First-principles data

According to PBEsol + Landauer transport, the asymmetric 51.7° grain boundary (6 -8 5)/(2 0 -1) (Σ25) in L12 Al3Sc (remark: the same calculation in r2SCAN missed its lab check on pure metals' clean boundaries) has a specific resistance (resistance × area) of 2.04 fΩ m², a R̄ (incident from (6 -8 5) grain) of 52.6 %, a R̄ (incident from (2 0 -1) grain) of 54.5 % and a Landauer conductance divided by cross-sectional area of 0.2631 ×10¹⁵ S/m².
At the r2SCAN + Landauer transport level, the (11-24) twin boundary in WC-type WC (remark: this method missed its lab check on pure metals' clean boundaries; a lower structure may exist) shows a specific resistance (resistance × area) of 8.25 fΩ m², a R̄ of 67.6 % and a Landauer conductance divided by cross-sectional area of 0.08195 ×10¹⁵ S/m².
According to LAK + Landauer transport, the Σ15 (5-12)[11-2] symmetric tilt grain boundary in CsCl-type IrAl (remark: the same calculation in r2SCAN missed its lab check on pure metals' clean boundaries) has a specific resistance (resistance × area) of 7.60 fΩ m², a R̄ of 68.3 % and a Landauer conductance divided by cross-sectional area of 0.08979 ×10¹⁵ S/m².
At the PBEsol + Landauer transport level, the MnP-type NiSi 104° (2 -3 5)/(-1 0 -1) asymmetric GB (remark: the same calculation in r2SCAN missed its lab check on pure metals' clean boundaries; may depend on the cell's size; may not be converged) shows a specific resistance (resistance × area) of 1.85 fΩ m², a R̄ (incident from (2 -3 5) grain) of 51.0 %, a R̄ (incident from (-1 0 -1) grain) of 54.8 % and a Landauer conductance divided by cross-sectional area of 0.2860 ×10¹⁵ S/m².
At the LAK + Landauer transport level, the [1-210] symmetric tilt grain boundary with boundary plane (30-31) in hcp Ru (remark: the same calculation in r2SCAN missed its lab check; a lower structure may exist) shows a specific resistance (resistance × area) of 0.699 fΩ m², a R̄ of 50.6 % and a Landauer conductance divided by cross-sectional area of 0.7240 ×10¹⁵ S/m².
According to LAK + Landauer transport, the Σ33 (554)[1-10] symmetric tilt grain boundary in fcc Cu (remark: the same calculation in r2SCAN missed its lab check) has a specific resistance (resistance × area) of 0.115 fΩ m², a R̄ of 11.4 % and a Landauer conductance divided by cross-sectional area of 0.9878 ×10¹⁵ S/m².
At the LAK + Landauer transport level, the Σ67 (337)[1-10] symmetric tilt grain boundary in rock-salt TiC (remark: the same calculation in r2SCAN missed its lab check on pure metals' clean boundaries) shows a specific resistance (resistance × area) of 25.8 fΩ m², a R̄ of 89.5 % and a Landauer conductance divided by cross-sectional area of 0.03472 ×10¹⁵ S/m².
At the r2SCAN + Landauer transport level, the asymmetric 61.9° grain boundary (1 -5 5)/(-7 -1 1) (Σ17) in L12 Ni3Si (remark: this method missed its lab check on pure metals' clean boundaries; a form of nearly equal energy has another resistance; its electronic or magnetic state is unsure) shows a specific resistance (resistance × area) of 11.5 fΩ m², a R̄ (incident from (1 -5 5) grain) of 78.7 %, a R̄ (incident from (-7 -1 1) grain) of 77.0 % and a Landauer conductance divided by cross-sectional area of 0.06775 ×10¹⁵ S/m².
According to PBEsol + Landauer transport, the CsCl-type RuAl(110) / Si-terminated fluorite CoSi2(111) junction (listed from the bottom up, strained by up to 2.1%, each crystal's close-packed rows turned from the last one's by 9°) (remark: the same calculation in r2SCAN missed its lab check on sharp joins of pure metals; an idealized interface) has a specific resistance (resistance × area) of 1.70 fΩ m², a mean electron reflectivity (incidence from the lower RuAl) of 72.7 %, an average electron reflection probability on incidence from the upper CoSi2 of 54.6 % and a Landauer conductance divided by cross-sectional area of 0.3744 ×10¹⁵ S/m².
At the PBEsol + Landauer transport level, the Ru(0001)/RhAl(110) junction between hcp Ru and CsCl-type RhAl (from bottom to top, 15:8 cell coincidence, strain no more than 1.9%, close-packed rows aligned) (remark: the same calculation in r2SCAN missed its lab check on sharp joins of pure metals; an idealized interface) shows a specific resistance (resistance × area) of 2.96 fΩ m², a mean electron reflection probability for incidence from the lower Ru of 86.3 %, an average electron reflection probability on incidence from the upper RhAl of 48.5 % and a Landauer conductance divided by cross-sectional area of 0.2276 ×10¹⁵ S/m².
According to PBEsol + Landauer transport, the Σ27 (115)[1-10] symmetric tilt grain boundary in CsCl-type RuAl (remark: the same calculation in r2SCAN missed its lab check on pure metals' clean boundaries; its magnetic state is unsure) has a specific resistance (resistance × area) of 0.701 fΩ m², a R̄ of 47.7 % and a Landauer conductance divided by cross-sectional area of 0.6804 ×10¹⁵ S/m².
According to PBEsol + Landauer transport, the Σ97 (5 5 12)[1-10] symmetric tilt grain boundary in bcc W (remark: the same calculation in r2SCAN missed its lab check) has a specific resistance (resistance × area) of 1.07 fΩ m², a R̄ of 49.9 % and a Landauer conductance divided by cross-sectional area of 0.4654 ×10¹⁵ S/m².